{"compound": "Al5AsSb4", "space_group": "Imm2", "system": "V_{Sb}^0 defect (site 1 of 2), supercell size: 50 atoms, reference: pure elements", "method": "r²SCAN", "ΔE_f [eV]": 3.87}
{"compound": "BaRh2In5(010) surface", "space_group": "Immm", "system": "film 19.5 angstroms in thickness", "method": "GGA-PBEsol", "specific surface energy [J m⁻²]": 0.94}
{"compound": "Ni7RuSi12", "space_group": "C222", "method": "r²SCAN", "volume per atom [Å3/atom]": 12.7}
{"compound": "TaMoReSe6", "space_group": "Cm", "system": "sheet, 3 layers", "method": "HSE12", "remark": "doubtful", "ionization potential [eV]": 5.47}
{"compound": "Ti6Si2CF6", "space_group": "P-31m", "method": "r²SCAN+D3(BJ)", "volume per atom [Å3/atom]": 13.8}
{"compound": "Ag4Cu3Pd3", "space_group": "Cmmm", "method": "WC", "calculated bandgap energy [eV]": 0.00}
{"compound": "NiAs-type CoSb(11-20) surface", "system": "film 5.7 angstroms in thickness", "method": "GGA-PBEsol", "work function [eV]": 4.64}
{"compound": "Pd3Sb2(010) surface", "space_group": "Ibam", "system": "film 5.4 angstroms in thickness", "method": "HSEsol", "work function [eV]": 4.35}
{"compound": "Hf2TaIr", "space_group": "P4/mmm", "system": "Ni_{Ir} defect, 1 of 8 replaced", "method": "HSE", "mean density of states in a window of roughly ±0.4 eV centred on E_F [states/eV per atom]": 0.649}
{"compound": "dittmarite-type KH2MnPO5", "method": "PET-OMat-S (machine-learned potential)", "remark": "not the ground state", "frequency of the lowest Γ-point optical mode (negative values denote imaginary frequencies) [cm⁻¹]": 77.22}
{"compound": "Bi3Se3O", "space_group": "P63/m", "system": "(0001) surface, 9.0 Å film", "method": "GGA-PBEsol", "work function [eV]": 4.10}
{"compound": "Y3Ag3SnSe8", "space_group": "R-3m", "system": "Pb_{Ag} defect, 1 of 6 replaced", "method": "HSE", "calculated largest eigenvalue gap in the neighborhood of the Fermi level [eV]": 0.831, "calculated highest occupied to lowest unoccupied eigenvalue gap [eV]": 0.000}
{"compound": "Cs5HF4", "space_group": "I4/m", "system": "neutral H interstitial, 30-atom cell, from the pure elements", "method": "LDA", "remark": "doubtful: it includes the strain energy of another functional's geometry", "ΔE_f [eV]": 0.97}
{"compound": "Sr2SbSnAs", "space_group": "P-1", "system": "Si_{As} defect, 1 of 6 replaced", "method": "GGA-PBEsol", "substitutional energy [eV]": 2.23}
{"compound": "ScAlN2", "space_group": "P4/nmm", "system": "(110) surface, 10.8 Å film", "method": "r²SCAN", "specific surface energy [J m⁻²]": 1.07}
{"compound": "D019 MoIr3", "system": "Pt_{Ir} defect, 1 of 18 replaced", "method": "GGA-PBEsol", "mean density of states in a window of roughly ±0.4 eV centred on E_F [states/eV per atom]": 0.658}
{"compound": "SnSSe", "space_group": "P63mc", "system": "sheet, 2 layers", "method": "r²SCAN+D3(BJ)", "remark": "doubtful", "ionization potential [eV]": 6.67}
{"compound": "Hf3Au5(110) surface", "space_group": "P4/mmm", "system": "film 9.9 angstroms in thickness", "method": "LDA", "remark": "doubtful: it includes the strain energy of another functional's geometry", "specific surface energy [J m⁻²]": 1.88}
{"compound": "CoAgCu2(11-20) surface", "space_group": "R3m", "system": "film 7.8 angstroms in thickness", "method": "r²SCAN", "mean density of states in a window of roughly ±0.2 eV centred on E_F [states/eV per atom]": 0.420, "spin polarisation of the electronic states near the Fermi level [%]": -19.96, "largest on-site spin moment [μB]": 2.067}
{"compound": "Pt4NiCu5", "system": "(100) film, film thickness ~13 Å, plane indexed on the ordered lattice, Co replacing the outermost Cu atoms", "method": "GGA-PBEsol", "net spin moment [μB/atom]": 0.37}
{"compound": "ScPtPd6", "space_group": "P4/mmm", "system": "V_{Pt}^0 defect, supercell size: 32 atoms, reference: pure elements", "method": "r²SCAN", "ΔE_f [eV]": 1.32}
{"compound": "Fe2PtAu(110) surface", "space_group": "P4/mmm", "system": "film 5.7 angstroms in thickness", "method": "SevenNet-l3i5 (machine-learned potential)", "specific surface energy [J m⁻²]": 2.01}
{"compound": "K2NaCrH6(110) surface", "space_group": "Fm-3m", "system": "film 8.5 angstroms in thickness", "method": "GAM", "remark": "doubtful: it includes the strain energy of another functional's geometry", "specific surface energy [J m⁻²]": 0.45}
{"compound": "Co5GaAl4", "space_group": "P4/mmm", "system": "(110) surface, 6.0 Å film", "method": "HSE", "mean density of states in a window of roughly ±0.2 eV centred on E_F [states/eV per atom]": 0.362}
{"compound": "In3Bi3S8", "space_group": "R-3m", "system": "Pb_{In} defect (6-fold site), 1 of 6 replaced", "method": "TM", "mean density of states in a window of roughly ±0.4 eV centred on E_F [states/eV per atom]": 0.202}
{"compound": "CaScSe2", "space_group": "P4/nmm", "system": "neutral Se vacancy (next to 5 Ca and 1 Sc), 32-atom cell", "method": "r²SCAN", "mean density of states in a window of roughly ±0.4 eV centred on E_F [states/eV per atom]": 0.411}
{"compound": "AgInS2O8", "space_group": "C2/m", "method": "GAM", "remark": "doubtful", "directionally averaged hole effective mass (harmonic mean) [m₀]": 3.219}
{"compound": "CaAu2GaGe(100) surface", "space_group": "P4/nmm", "system": "film 6.4 angstroms in thickness", "method": "HSE", "remark": "doubtful: it includes the strain energy of another functional's geometry", "specific surface energy [J m⁻²]": 0.86}
{"compound": "Y5ScN6", "space_group": "C2/m", "system": "In_{Y} defect (site 3 of 3), 1 of 15 replaced", "method": "r²SCAN", "unit-cell parameter a [Å]": 5.911, "unit cell dimension b [Å]": 10.24, "lattice parameter c [Å]": 5.900, "mean distance between the dopant and its 6 nearest neighbours [Å]": 2.433, "relative variation of the volume per atom [%]": -0.783}
{"compound": "Mg2Ga", "space_group": "R32", "system": "(10-10) surface, 9.2 Å film", "method": "r²SCAN", "specific surface energy [J m⁻²]": 0.70}
{"compound": "Fe3Co", "space_group": "Cmmm", "system": "V_{Fe}^0 defect (site 1 of 3), in the cobalt-rich limit, using a cell of 32 atoms", "method": "MACE-MPA-0 (machine-learned potential)", "ΔE_f [eV]": 2.12}
{"compound": "Ni6Zn2Ge", "system": "(10-10) film, film thickness ~12 Å, plane indexed on the ordered lattice, Pt replacing the outermost Ni atoms", "method": "GGA-PBEsol", "work function [eV]": 5.15}